Simulation summary

According to DFT-r2SCAN, HoAu4 in I4/m has a mean screening shift of the Au 4f7/2 core level of 0.07 eV.
At the DFT-r2SCAN level, the Cs-Au compound CsAu3 in I4122, no. 98 (element: Au) shows a mean screening shift of the Au 4f7/2 core level of 0.30 eV.
At the DFT-r2SCAN level, the Li-Au compound LiAu3 in Pm-3m, no. 221 (element: Au) shows a mean screening shift of the Au 4f7/2 core level of -0.03 eV.
At the DFT-r2SCAN level, Au4Pb in I4/m (element: Au) shows a mean screening shift of the Au 4f7/2 core level of 0.10 eV.